First-principles data

AM05 run on CoPdAs6 (space group #12), neutral O_i defect, supercell size: 32 atoms, reference: pure elements (remark: doubtful: it includes the strain energy of another functional's geometry) finished: defect formation enthalpy ΔHf = -0.58 eV
r²SCAN run on Al2PSb (space group #122), Ge_Sb defect, 1 of 10 replaced finished: substitution energy = 1.35 eV
r²SCAN run on Pd2MgAl (space group #123) finished: bulk modulus K = 138 GPa
HSE06 run on MgPb6S7 (space group #2), Te_S defect (site 4 of 4), 1 of 14 replaced finished: theoretical largest Eg near the Fermi energy = 1.277 eV, theoretical energy separation between the highest filled and lowest empty states = 1.277 eV
PET-OMAD-S (machine-learned potential) run on Zr3Ti2Ir3 (space group #193), neutral V_Ir defect, supercell size: 32 atoms, reference: pure elements finished: defect formation enthalpy ΔHf = 3.15 eV
r²SCAN run on Cs2NbOCl5 (space group #107), Se_Cl defect (site 1 of 2), 1 of 20 replaced finished: total spin moment per cell = 1 μ_B, maximum site-projected spin moment = 0.661 μ_B
HSE06 run on YCo2Ge2 (space group I4/mmm), (100) surface, 5.8 Å film (remark: doubtful) finished: DOS near EF (about ±0.2 eV) = 0.476 states/eV per atom
LDA run on LaZrGe (space group #129) finished: DOS near EF (about ±0.4 eV) = 1.253 states/eV per atom
PBEsol run on D024 TiPt3 (space group P63/mmc) finished: DOS near EF (about ±0.4 eV) = 0.557 states/eV per atom
HSEsol run on LiCaAlN2 (space group #14), Bi_Ca defect, 1 of 8 replaced finished: theoretical largest Eg near the Fermi energy = 1.696 eV, theoretical energy separation between the highest filled and lowest empty states = 0.972 eV, total spin moment per cell = 1 μ_B, maximum site-projected spin moment = 0.118 μ_B
r²SCAN run on SrFe2P4 (space group #139), Se_P defect, 1 of 16 replaced finished: DOS near EF (about ±0.4 eV) = 0.524 states/eV per atom
rMS-RPBEl run on InSb2O4Br (space group P4/mmm) finished: median optical transition energy = 5.661 eV